DFT results

According to LAK with a full core hole on r2SCAN geometries, an O atom (neighbours Zn at 1.89 Å (which has 4 O), In at 2.02 Å (5 O), In at 2.09 Å (5 O)) in reduced-density amorphous InGaZnO<sub>4</sub> (ρ = 5.24 g cm⁻³) (no defects, quench #3, broadening = 1 eV, energy calibrated to expt. ZnO peak) (remark: not checked against measurements; a learned potential made the glass) has an O K-edge absorption cross section at the 1st of 4 peaks of 0.83 Mb, an absolute height of the 2nd of 4 peaks in the oxygen K-edge absorption spectrum of 0.88 Mb, an O K-edge XAS peak height (absolute cross section, 3rd of 4 peaks) of 0.47 Mb and a photoabsorption cross-section σ at O K-edge peak 4 of 4 of 0.42 Mb.